Si2BON3 in P61; r²SCAN; density: 2.99 g/cc; E_hull (compound itself excluded from the hull): 136 meV per atom; cohesive energy E_c: 6.24 eV per atom
Li₃FeO₄ (lithium iron oxide) in No. 65; r²SCAN; calculated E_gap: 0.18 eV
Cd₂UO₅ (cadmium uranium oxide) in No. 15; r²SCAN; ΔH_f: -2.29 eV per atom
MnTiN (manganese titanium nitride) in No. 129; r²SCAN; density: 5.81 g/cc; E_hull (compound itself excluded from the hull): 90 meV per atom; cohesive energy E_c: 5.44 eV per atom; DOS at the Fermi level: 0.52 per eV per atom